MoGe (space group P2<sub>1</sub>3); DFT (PBEsol); electron-phonon coupling parameter 0.874; 300 K electron mean free path 1.660 nm
In<sub>2</sub>NbVO<sub>8</sub> (space group P2); r2SCAN meta-GGA (remark: doubtful); hole effective mass (harmonic mean over directions) 1.370 m0